Simulation summary

Crystal; Symmetry; System; Method; Smallest-magnitude principal value of the ¹³C hyperfine tensor [MHz]; ¹³C hyperfine tensor eigenvalue with the second-largest absolute value [MHz]; ¹³C hyperfine principal value Azz (largest in magnitude) [MHz]; Core spin-polarisation contribution to the ¹³C Fermi contact term [MHz]
4H-SiC; P63mc; C on Si's site next to Mg on Si's site, 4H polytype, charge +1, spin 3/2, on the hexagonal site of Si and the quasi-cubic site of Si, about Cs symmetry, nucleus: C with 3 Si at 1.86 Å and 1 Mg at 2.24 Å, 5.23 Å from the atom with the most spin; HSE06; 4.26; 5.02; 43.1; -15.0
C; Fd-3m; Zr on C's site, charge +1, spin 1/2, about Cs symmetry, nucleus: C with 4 C at 1.49 to 1.58 Å and 1 Zr at 2.54 Å, 1.49 Å from the atom with the most spin, mean of 2 alike; HSE06; -0.16; -8.70; -9.84; -1.62